{"formula": "cleavage of the SiH–I bond in gas-phase SiHI", "xc": "r²SCAN-D4//ωB97X-D3(BJ)", "remark": "not checked against measurements", "energy required to break the bond at T = 0 K [eV]": 3.04}
{"formula": "InGaZnO4 with an amorphous structure", "case": "O atom (bonded to 2 Ga and 1 Zn; to 1 In, 1 Ga and 1 Zn without the defect; 3.59 Å from the defect) at an O vacancy (charge 0; the missing O was bonded to 1 In and 2 Ga; nearest metals Ga at 1.9 Å, In at 2.2 Å, Ga at 3.0 Å, In at 3.0 Å and Zn at 3.5 Å)", "xc": "HSE06 on r²SCAN geometries", "remark": "such values missed their lab check; a learned potential made the glass; includes a lasting rearrangement of the glass", "electric quadrupole coupling constant C_Q of the O-17 nucleus [MHz]": 5.55}